According to PET-OMAD-S (machine-learned potential), In3B5Sb8 (space group No. 156) (remark: doubtful: it includes the strain energy of another functional's geometry) has a formation energy of 0.4 eV per atom.